Simulation summary

At the DFT-HSE06 level, the Pd-Cu-Sn compound Pd2Cu2Sn (space group No. 12) shows a density of states within about 0.2 eV of the Fermi level of 0.290 states/eV per atom.

At the r2SCAN+D3(BJ) level, CH2ClI (space group No. 33) (at 2 GPa) shows an electron effective mass of 1.15 electron masses.

At the DFT-HSE06 level, scandium bismuth selenide (Sc4BiSe3) (space group No. 139) shows a bulk modulus of 81 GPa.

According to SevenNet-l3i5 (machine-learned potential), Hf5MoRu4 (space group P4/mmm) has a formation energy of -0.7 eV per atom.

At the v2-sregTM level, Re3Se2Te4 (space group P-6m2) shows a magnetic moment of 0.3 μB per atom.

At the DFT-PBEsol level, the Lu-Ag compound LuAg5 (space group No. 12) shows an elastic Debye temperature of 206.0 K.

According to MACE-MPA-0 (machine-learned potential), the Ti-Fe-Ga compound Ti6FeGa2 (space group No. 189) has a volume of 16 Å³ per atom.

According to PBEsol+DMFT, D022 VPt3 (space group I4/mmm) (-3% uniaxial strain along [001]) has a largest lasting moment of a d shell in the paramagnet of 0.626 μB, a largest instantaneous moment of a d shell of 1.961 μB and a mass enhancement of the quasiparticles of 1.354.

According to DFT-r2SCAN, the Rb-K-Ca-Pb compound Rb3KCa2Pb2 (space group No. 6) (+0.5% biaxial strain in the (100) plane) has a longest distance from Rb to its first shell of neighbours of 4.790 Å and a strain normal to the (100) plane of -0.465 %.

According to TM, CsAlAsH (space group No. 156) has an electron effective mass of 0.43 electron masses.

At the vdW-DF-cx+SOC level, MnCr3Ga4 (space group P4/mmm) shows a calculated band gap of 0.0 eV.

At the DFT-PBEsol level, hafnium oxysulfide (space group No. 198) (+3% uniaxial strain along [001]) shows a volume of 15 Å³ per atom.